Simulation summary

Ni₄Ge₃Te (Pmm2) | r2SCAN meta-GGA | dNN(Ni–Ge): 2.38 Å | first-neighbor distance r(Ni–Ni): 2.40 Å | dNN(Ni–Te): 2.52 Å
RaSrInSbO6 (F-43m) | r2SCAN meta-GGA | dNN(Sb–O): 1.99 Å | dNN(In–O): 2.15 Å | dNN(Ra–O): 2.93 Å | dNN(Sr–O): 2.93 Å
CdAl₂SeS₃ (P1) | r2SCAN meta-GGA | dNN(Al–S): 2.26 Å | dNN(Al–Se): 2.39 Å | dNN(Cd–S): 2.55 Å
K₃Ce₃MnS₈ (R3̄m) | r²SCAN+rVV10 | dNN(Mn–S): 2.67 Å | dNN(Ce–S): 2.75 Å | dNN(K–S): 3.15 Å
Ba₃Sr₃AgIn₂ (P6̄2m) | r2SCAN meta-GGA | dNN(Ba–Ag): 3.38 Å | dNN(Ba–In): 3.69 Å | dNN(Sr–In): 3.73 Å
NaZn₄As₃ (P6₃/mmc) | r2SCAN meta-GGA | dNN(Zn–As): 2.41 Å | dNN(Na–As): 3.07 Å
Li₄CuZnGa₂ (P4̄m2) | r2SCAN meta-GGA | dNN(Cu–Ga): 2.57 Å | dNN(Li–Ga): 2.57 Å | first-neighbor distance r(Li–Li): 2.58 Å | dNN(Li–Zn): 2.64 Å
Na₂SrThS₄ (P2/m) | r²SCAN+rVV10 | dNN(Th–S): 2.75 Å | dNN(Na–S): 2.87 Å | dNN(Sr–S): 2.94 Å
La₃U₂O₁₀ (P1) | r²SCAN+U | dNN(U–O): 2.07 Å | dNN(La–O): 2.35 Å
Ga₂SnBi (P2₁/m) | r²SCAN+rVV10 | first-neighbor distance r(Ga–Ga): 2.68 Å | dNN(Ga–Sn): 2.88 Å | dNN(Ga–Bi): 3.02 Å
Ca₂Au₂In₃Al (Cm) | r2SCAN meta-GGA | dNN(Au–Al): 2.63 Å | dNN(Au–In): 2.81 Å | dNN(Ca–Au): 3.00 Å
YCo₂SiB (I4mm) | r2SCAN meta-GGA | dNN(Co–B): 2.08 Å | dNN(Co–Si): 2.23 Å | dNN(Y–Co): 2.85 Å